dissociation step N₂H₄(ad) → 2 NH₂(ad) on Ir(111) initially covered with 1.9 × 10¹⁴ acac per cm², 1.61 nm² cell, acac: acetylacetonate; harmonic transition-state theory on rev-vdW-DF2 (remark: this method missed its lab check on clean surfaces' barriers; any barrier to entering the layer is left out); log10(reaction probability per collision from the gas) at 300 °C, site blocking by the layer ignored 0.0